DFT results

[r2SCAN+rVV10] Si(100)-(2×1) with Cl-Si-Si-Cl surface dimers (one Cl per dimer atom), MoOCl4 adsorbed, slab cell with a surface area of 1.18 nm²: shortest distance from the molecule's Mo to the surface's Cl = 3.33 Å